Crystal	System	Functional	Remark	Arrhenius activation energy E$_a$,des for desorption of the intact molecule, T = 250 °C [eV]	log10 of the molecular desorption rate constant in s⁻¹ at 150 °C	log10 of the molecular desorption rate constant in s⁻¹ at 250 °C	log10 of the molecular desorption rate constant in s⁻¹ at 350 °C	log10 of the molecular desorption rate constant in s⁻¹ at 450 °C
methylated amorphous SiO2 (a model of SiOCH), with 2.8 Si-CH3 and 1.4 OH per nm²	WF6 adsorbed, 1.45 nm² cell	transition-state theory on HSE06-D3(BJ)//r²SCAN+rVV10	not checked against measurements; one patch of a glass that a learned potential made; the slab may have a lower form	0.46	10.1	11.2	11.9	12.3